First-principles data

1. clean m-HfO2(001), etch step *HfBr2 + HBr(g) → *HfBr2-Br + H (on 1 O) (HBr splitting its H-Br bond; once the site has reacted with 2 HBr), 1.06 nm² cell: r2SCAN+rVV10 (remark: the surface is metastable, as it has a lower form) Hf-Br distance at the transition state (a bond that the reaction forms) 3.45 Å, Br-H distance at the transition state (a bond that the reaction breaks) 1.53 Å, lower bound on the transition state's imaginary frequency 91 cm-1